First-principles data

RuCpEt(CO)2 adsorbed on amorphous SiO2 with 4.1 Si-CH3 per nm², 0.69 intact molecules per nm²
functional: r2SCAN+rVV10
remark: one small patch, and a learned potential made the glass
shortest nonbonded distance from adsorbate Ru to surface H: 3.02 Å
largest change in Ru-C bond length on adsorption: 0.037 Å

RuCp2 adsorbed on Si(100)-(2×1), with one OH and one H on each dimer, and every OH on the same side of the row, 0.85 intact molecules per nm²
functional: r2SCAN+rVV10
shortest nonbonded distance from adsorbate Ru to surface H: 2.56 Å
largest change in Ru-C bond length on adsorption: 0.022 Å

(benzene)(1,3-cyclohexadiene)ruthenium adsorbed on amorphous Si3N4 with 4.3 NH2 and 4.3 NH per nm², coverage 0.86 per nm², intact
functional: r2SCAN+rVV10
remark: one small patch, and a learned potential made the glass; the surface is metastable, as it has a lower form
shortest nonbonded distance from adsorbate Ru to surface H: 2.98 Å
largest change in Ru-C bond length on adsorption: 0.032 Å

(2,4-dimethylpentadienyl)(ethylcyclopentadienyl)ruthenium adsorbed on amorphous Si2N2O with 1.7 NH2, 3.4 OH and 3.4 NH per nm², 0.85 intact molecules per nm²
functional: r2SCAN+rVV10
remark: one small patch, and a learned potential made the glass; the surface is metastable, as it has a lower form
shortest nonbonded distance from adsorbate Ru to surface H: 2.98 Å
largest change in Ru-C bond length on adsorption: 0.016 Å